First-principles data

Crystal; Symmetry; Functional; Absorption of a small sphere in water (400 to 700 nm) [μm²/μm³]; Absorption of a small sphere in water (700 to 1350 nm) [μm²/μm³]
Y2Cu3Si; Fmmm; DFT-r2SCAN; 32; 4.4
Sc2Y2Si2N; I4/mmm, #139; DFT-r2SCAN; 17; 5.7
Au5In intermetallic; Cmmm, #65; DFT-r2SCAN; 26; 1.7
CaYCu2 intermetallic; P4/mmm, #123; DFT-r2SCAN; 32; 6.9
Ti3Al5 intermetallic; Pmmm, #47; DFT-r2SCAN; 15; 5.1
BaNiSi3; I4mm; DFT-r2SCAN; 13; 6.1
SrTi2Pt2 intermetallic; I4/mmm, #139; DFT-r2SCAN; 20; 7.6
scandium ruthenium indium germanide Sc3RuIn3Ge2; P-62m, #189; DFT-r2SCAN; 8.8; 3.8
manganese cobalt germanide Mn2CoGe; P4/mmm, #123; DFT-r2SCAN; 15; 6.2
C2H12FeN10O6; P-1; r²SCAN+rVV10; 3.9; 0.13
LiPrGe2; Pnma; DFT-r2SCAN; 11; 4.9
Zr7As2P2; Imm2, #44; DFT-r2SCAN; 14; 5.3
PdCuZn6 intermetallic; C2/m, #12; DFT-r2SCAN; 15; 3.0
lanthanum rhodium germanide LaRh6Ge4; P-6m2, #187; DFT-r2SCAN; 13; 4.2
CuZnIn2 intermetallic; Amm2, #38; DFT-r2SCAN; 6.5; 2.0
La2PdPt3Sn2 intermetallic; P3m1, #156; DFT-r2SCAN; 20; 8.6
lanthanum iridium iodide LaIrI; P-3m1, #164; r²SCAN+rVV10; 11; 3.3
ScRu2Ge2; I4/mmm; DFT-r2SCAN; 15; 7.7
Pt8Al intermetallic; I4/mmm, #139; DFT-r2SCAN; 14; 2.9
SnLa4Sb2Te; I-4m2, #119; r²SCAN+rVV10; 13; 6.8
Ca2Pd2Cu; Immm; DFT-r2SCAN; 23; 9.0
Mg5InSn4 intermetallic; P4/mmm, #123; DFT-r2SCAN; 12; 0.36
MgPdPtAu intermetallic; Pmmm, #47; DFT-r2SCAN; 16; 5.8
Ir2ZnB; P63/mmc; DFT-r2SCAN; 19; 6.2
Sr6AgIn5 intermetallic; Cmmm, #65; DFT-r2SCAN; 30; 7.0
Ca2Cu2Au intermetallic; C2/m, #12; DFT-r2SCAN; 29; 6.1
Sc3Cu2Zn7 intermetallic; R-3m, #166; DFT-r2SCAN; 24; 4.7
strontium iridium silicide Sr2Ir12Si7; P-3, #147; DFT-r2SCAN; 14; 4.2
BaRh2Al5 intermetallic; Immm, #71; DFT-r2SCAN; 27; 5.6
calcium ruthenium germanide CaRuGe2; P21/m, #11; DFT-r2SCAN; 17; 7.9
calcium silver germanide Ca2AgGe; P4/mmm, #123; DFT-r2SCAN; 34; 3.3
magnesium nickel phosphide MgNi5P3; Cmcm, #63; DFT-r2SCAN; 20; 5.2